atomic oxygen on the Tc monolayer supported on Ir(111) by r²SCAN (VASP, cutoff ev: 600, free layers: 2, k points: 16, layers: 4) -> O adsorption energy at 1/4 ML coverage -3.91 eV, differential O adsorption energy from 1/4 to 1/2 ML -3.56 eV, differential O adsorption energy from 1/2 to 1 ML -3.15 eV
Ge hopping along O-Si⁴⁺-O in amorphous SiO2, model A (around 9: Si-O-Si 123° and 127°) by HSE06 hybrid DFT -> formation energy E_f relative to the atom in bulk crystalline Si 3.79 eV
O2 on bare Rh_ML/Ir(111) by r²SCAN (our DFT code, free layers: 2, k points: 12, layers: 4) -> O2 dissociation energy barrier ΔE‡ 0.00 eV, reaction energy for dissociative O2 adsorption -4.13 eV
As-doped a-Ti0.33Si0.67/Si contact (sample 3, dopant on Si site 1 in plane 1, with 4 Si neighbors) by HSE06 with spin–orbit coupling -> segregation energy E_seg from the bulk -0.78 eV, change in electron barrier height (ΔΦB,n) -0.360 eV
As for Si in plane 1 (site 1, with 2 Ge and 2 Si as neighbours) at a contact of amorphous Ti0.33(Si,Ge)0.67 on Si0.5Ge0.5, sample 2 by HSE06 with spin–orbit coupling -> segregation energy E_seg from the bulk -1.07 eV, change in electron barrier height (ΔΦB,n) -0.260 eV
Σ3(111) grain boundary in copper with oxygen segregated to interstitial site 2, in a 2-fold cell by r²SCAN (our DFT code, on a learned potential's structure, mesh ang: 28, transmission mesh ang: 130) -> RA 1.517 fΩ m²
Σ5(310) Cu grain boundary with C at interstitial sites 1 and 2 by r²SCAN (VASP, on a learned potential's structure, cutoff ev: 450, mesh ang: 32) -> mean segregation energy ΔE_seg per point defect -0.51 eV, interfacial energy of the grain boundary 0.15 J/m²
Σ5(210) GB in Ir with interstitial S at site 1 by HSE06 (our DFT code, on a learned potential's structure, mesh ang: 24) -> mean segregation energy ΔE_seg per point defect -2.11 eV, interfacial energy of the grain boundary -0.18 J/m²